DFT results

Compound	Symmetry	Case	Functional	Result
SrMg intermetallic	Pm-3m, no. 221	in the SrHg lattice	GGA-PBE	c44 25.92 GPa; ν_VRH 0.290; polycrystalline longitudinal sound velocity 4.188 km/s; speed of sound (shear waves, polycrystal) 2.278 km/s; Debye temperature (elastic) 237.2 K
ordered Ge0.5Si2.5N4	R-3m, no. 166	pressure: 3 GPa	HSE06@PBE	calculated band-gap energy 3.69 eV